DFT results

A surface Ir atom (bonded to 9 Ir, and to Br and Ti of the adsorbate; 0.1 Å above the adsorbate-free surface's top heavy atom; one of 3 alike) beside intact adsorbed TiBr4 on pristine iridium (111) substrate (coverage 0.98 × 10¹⁴ cm⁻²) was studied in r2SCAN+rVV10, where its smallest bonded Ir–Ir distance equals 2.70 Å, its Ir-Ir bond length (max) equals 2.78 Å, its distance from surface Ir to the bonded Br atom of the adsorbate equals 2.54 Å and its distance from surface Ir to the bonded Ti atom of the adsorbate equals 3.30 Å.